DFT results

At the r2SCAN level, Zr2AgIn in I4/mmm, No. 139 shows a Bader volume averaged over Zr sites of 17.6 Å³, a Bader volume averaged over Ag sites of 23.8 Å³ and a Bader volume averaged over In sites of 25.1 Å³.